First-principles data

rock-salt ThN(001) surface (Fm-3m), t_film = 15.4 Å; r²SCAN+SOC; work function Φ 2.31 eV [experiment: ThN (Fm-3m): work function = 3.1 eV]
hexagonal YGaO3 (P6_3cm), Al_Ga center, substituted fraction x = 1/6; DD-RSH-CAM; calculated largest energy gap near the Fermi level 6.315 eV; calculated energy gap between occupied and unoccupied states 6.315 eV
HgZn3Se4 (P3m1), neutral V_Se center (site 3 of 4), 32-site supercell; r2SCAN meta-GGA; mean outward displacement of first-shell atoms from the defect site -0.198 angstrom; largest host-atom relaxation distance 0.924 angstrom
WMo2S5Te, ultrathin sheet; r2SCAN meta-GGA (remark: doubtful); VBM depth below vacuum 5.34 eV
BeZnSe2 (Cm), neutral Be vacancy (site 2 of 2), 32-atom cell; DFT (PBEsol) (remark: doubtful); total magnetization of the cell 0.218 μB; highest spin magnetic moment among all atomic sites 0.030 μB
Ge2Si5(001) surface (C2/m), hydrogen-terminated film, 17.6 Å thick; SevenNet-l3i5 (machine-learned potential); surface energy referenced to the bulk and molecular H2 0.166 J/m^2
chalcopyrite AgAlS2; DD-RSH-CAM; calculated largest energy gap near the Fermi level 3.782 eV; calculated energy gap between occupied and unoccupied states 3.782 eV [experiment: band gap = 3.13 eV (chalcopyrite)]
SnPS3 (P21/c), As substituting for P, 1 in 8; DD-RSH-CAM (remark: doubtful: the cells may differ in a second way, such as a distortion that only some of them made, so their differences needn't come from the stated change); calculated largest energy gap near the Fermi level 2.929 eV; calculated energy gap between occupied and unoccupied states 2.929 eV
Mg3MnO4 (I4/mmm); DFT (PBEsol) (remark: not the ground state); polycrystalline transverse sound velocity 4.937 km/s; θD from elastic constants 762.2 K
RuCuAl3 (I4mm), Co_Ru center, substituted fraction x = 1/5; MACE-MPA-0 (machine-learned potential); ΔE_sub 0.91 eV
NaCl-type CdS, Fe_Cd center, substituted fraction x = 1/27; DFT (PBEsol) (remark: doubtful); ΔE_sub 1.09 eV
In2GeSTe2 (P3m1); PET-OMAD-S (machine-learned potential); bulk modulus B 52 GPa
Pb7Se5Te2 (C2/m), Bi_Pb center (site 1 of 4), substituted fraction x = 1/21; PET-MAD-S 1.6 (machine-learned potential); ΔE_sub 1.01 eV
YRhPdIn (F-43m), neutral V_Pd center, 32-site supercell; r2SCAN meta-GGA; electronic DOS in a window of about ±0.4 eV centered on the Fermi energy 0.572 states/eV per atom
A15 V3Ir, Au_Ir center, substituted fraction x = 1/8; optB86b-vdW (remark: doubtful: it includes the strain energy of another functional's geometry); ΔE_sub 1.73 eV
Mg2IrCu3 (R-3m), neutral Mg_Ir center, 24-site supercell; r2SCAN meta-GGA; electronic DOS in a window of about ±0.4 eV centered on the Fermi energy 0.356 states/eV per atom
Te (Pm-3m), (311) surface, 9.5 Å film; r2SCAN meta-GGA; ⟨dNN⟩ 2.873 angstrom; separation of the film's two opposite outermost atomic planes 8.684 angstrom; min. internuclear distance 2.813 angstrom
Sr2Cu4ZnSi3 (C222), As_Si center (4-fold site), substituted fraction x = 1/9; HSE06 hybrid DFT; electronic DOS in a window of about ±0.4 eV centered on the Fermi energy 0.331 states/eV per atom
RuSeTe (P2_13), neutral Ru_Te center, 24-site supercell; HSE06 hybrid DFT; calculated largest energy gap near the Fermi level 1.173 eV; calculated energy gap between occupied and unoccupied states 1.173 eV; total magnetization of the cell 2 μB; highest spin magnetic moment among all atomic sites 1.488 μB
NiTi(001) surface (Pnma), t_film = 10.1 Å; r2SCAN meta-GGA; electronic DOS in a window of about ±0.2 eV centered on the Fermi energy 0.994 states/eV per atom
CaMg2Cu4 (I4/mmm); DFT (PBEsol); enthalpy of formation -0.05 eV/atom
kesterite Cu2ZnSnSe4, Rh_Cu center (site 2 of 2), substituted fraction x = 1/10; PET-OMAD-S+D3(BJ) (machine-learned potential); ΔE_sub 1.26 eV
Ru3Ir2Ni (P3m1), (11-20) surface, 8.1 Å film; SOGGA (remark: doubtful: it includes the strain energy of another functional's geometry); surface energy per unit area 3.67 J/m^2
double perovskite Sr2CeIrO6(010) surface, t_film = 8.8 Å; r2SCAN meta-GGA; net spin moment 0.10 μB/atom
Ga2NAs (Pm), C_N center (site 3 of 3), substituted fraction x = 1/6; r2SCAN meta-GGA; electronic DOS in a window of about ±0.4 eV centered on the Fermi energy 0.093 states/eV per atom
Si3Ge2Sn (I-4m2); DFT (PBEsol); enthalpy of formation 0.07 eV/atom
Tl2PbHfSe4 (C2/c), neutral Hf vacancy, 32-atom cell, from the pure elements; r2SCAN meta-GGA; formation enthalpy 6.86 eV
VWN2 (P3m1), Mn substituting for V (site 3 of 3), 1 in 12; DFT (PBEsol); ΔE_sub 2.09 eV
CeOsSi3(100) surface (I4mm), t_film = 10.4 Å; r2SCAN meta-GGA; electronic DOS in a window of about ±0.2 eV centered on the Fermi energy 0.930 states/eV per atom
WIrCo2, (010) film, about 9 Å thick ({10-10} on the underlying hexagonal axes), with Rh for the outermost Ir; r2SCAN meta-GGA (remark: doubtful); net spin moment 0.60 μB/atom
Sr3Ca3As4P2 (P-62m); DFT-LDA; calculated energy gap between occupied and unoccupied states 0.000 eV
Sr7H12Br2 (P-6), Te_Br center (23-fold site), substituted fraction x = 1/4; DFT (PBEsol) (remark: doubtful); total magnetization of the cell 0.400 μB; highest spin magnetic moment among all atomic sites 0.142 μB